Simulation summary

CuHg2AsSe4 [Cm] / hybrid DFT (HSE06) / calculated band gap Eg: 1.47 eV
CdFeF4 [C2/c] / r²SCAN+U / ΔEf: -2.50 eV/atom